First-principles data

r²SCAN gives monoclinic Rh₃MnAs₄ (Pm) a longitudinal sound speed in the polycrystalline material of 4.714 km s⁻¹, a transverse wave speed c_T in a polycrystalline solid of 2.554 km s⁻¹ and an elastic Debye temperature θ_D of 338.2 K.

GW (G0W0@r²SCAN) predicts that ZnIn2GeO6 (R3) has a theoretical min. direct gap of 3.483 eV.

r²SCAN predicts that Y3Sc3Ta2O14 (C2) has a theoretical density of 5.952 g/cm³, an average nearest-neighbor distance ⟨d_NN⟩ of 2.045 Å, an a-axis lattice constant of 10.26 Å, a unit cell dimension b of 7.384 Å, a c of 7.275 Å and a β (conventional cell) of 90.36 °.

PET-MAD-S 1.6 (machine-learned potential) gives orthorhombic Ba₂GaSn₂ (Cmc2₁) a lowest zone-center optical phonon frequency (negative if imaginary) of 36.51 cm^-1.

SevenNet-l3i5 (machine-learned potential) gives tetragonal Mo₅W₄Al (P4/mmm) (using the Ta₅W₄Al cell parameters) a single-crystal elastic constant C44 of 51.32 GPa, a ν_VRH of 0.367, a longitudinal sound speed in the polycrystalline material of 4.495 km s⁻¹, a transverse wave speed c_T in a polycrystalline solid of 2.060 km s⁻¹ and an elastic Debye temperature θ_D of 269.0 K.

PBEsol predicts that orthorhombic TiW₂Al₆ (C222) has a density of electronic states g(E) within roughly 0.2 eV on either side of the Fermi level of 0.788 states/eV per atom.

HSE06+D3(BJ) predicts that trigonal Hf₃S₅Te (P3m1) ([11-20]–[0001] shear strain: +3%) has a density of electronic states g(E) within roughly 0.2 eV on either side of the Fermi level of 0.146 states/eV per atom.

r²SCAN+SOC gives orthorhombic Be₈HfNb₃ (Fmmm) a ΔH_f of -0.2 eV atom⁻¹.

WC predicts that AgPtCuAl5 (P4mm) (+1.5% uniaxial strain along [001], other dimensions held) has a density of electronic states g(E) within roughly 0.2 eV on either side of the Fermi level of 0.296 states/eV per atom.

PBEsol gives CaLaAg (I4mm) (on the lattice of CaLaZn) an average nearest-neighbor distance ⟨d_NN⟩ of 3.138 Å and an average of the 8 shortest interatomic distances from the Ag site of 3.150 Å.

r²SCAN+D3(BJ) predicts that tetragonal Hf₃Te₂ (I4/mmm) (+0.75% uniaxial strain parallel to [100]) has a density of electronic states g(E) within roughly 0.2 eV on either side of the Fermi level of 0.398 states/eV per atom, a strain energy per atom of 0.368 meV per atom and a tension-positive uniaxial stress of 0.700 GPa.

r²SCAN predicts that orthorhombic Pt₃PdNi₄ (Pmm2) has a net magnetization of 0.6 μB per atom.

vdW-DF2 predicts that monoclinic C₈H₂Cl₄O₄ (C2/m) (remark: doubtful: it includes the strain energy of another functional's geometry) has a ΔH_f of -0.6 eV atom⁻¹.

HSE06+D3 predicts that monoclinic C₆H₄BClF₃PO₂ (C2/c) has a theoretical min. direct gap of 4.320 eV.

PBEsol gives orthorhombic Hf₂ZrGeO₈ (Cmmm) a transverse wave speed c_T in a polycrystalline solid of 3.737 km s⁻¹ and an elastic Debye temperature θ_D of 547.0 K.

MACE-MPA-0 (machine-learned potential) predicts that Pb2CoPO6 (Fm-3m) has a longitudinal sound speed in the polycrystalline material of 4.748 km s⁻¹, a transverse wave speed c_T in a polycrystalline solid of 2.154 km s⁻¹ and an elastic Debye temperature θ_D of 320.8 K.